Calculated properties

Task: estimate the r2SCAN+rVV10 result for the reaction O-[C5H13O2Si]* + MoCl5 → O-MoCl4* + [C5H13O2Si]Cl at a full inhibitor layer of trimethoxy(propyl)silane (bound by Si(nPr)(OMe)3 + H* → SiC5H13O2* + CH4O; 2.8 per nm²) on amorphous SiO2 with 4.1 OH per nm² (1.45 nm² cell) (remark: an unconfirmed saddle; one patch of a glass that a learned potential made; the slab has a lower form).
Answer: q_Bader of the reacting O atom at the transition state -1.42 e, q_Bader of the reacting Si atom at the transition state 3.17 e, q_Bader of the reacting Mo atom at the transition state 2.23 e and q_Bader of the reacting Cl atom at the transition state -0.51 e